ThIr5 (space group P6/mmm) / DFT (r2SCAN) / L* value: 84 / CIELAB a* (+ red, − green): 2 / b*: 6 / CIELAB chroma C*: 7
Rh₂PdPt₃ (space group #123) / DFT (r2SCAN) / absolute value of the spin moment μ_S at the Rh site (SOC included): 0.70 μ_B